Formula	System	Method	Remark	Mean electrostatic potential at the upper layer's atoms minus the lower's [mV]
a bilayer of α-In2Se3 (fourfold side down) on α-In2Se3 (fourfold side up) in AcBbA BcCaB stacking	at -2% biaxial strain, sites lettered from the bottom, anions in capitals	HSE06 on r²SCAN+rVV10 geometries	not checked against measurements; a layer's own planes slip at some shifts, so it may keep its form only by symmetry	-5.4
a parallel bilayer of InSe in AbbA BccB stacking	under a vertical pressure of 4 GPa, sites lettered from the bottom, anions in capitals	rev-vdW-DF2 with spin-orbit coupling	not checked against measurements	-13.9
antiparallel PtSe2 homobilayer with the stacking sequence AbC AcB	at +4% biaxial strain, sites lettered from the bottom, anions in capitals	rev-vdW-DF2 with spin-orbit coupling	not checked against measurements	68.4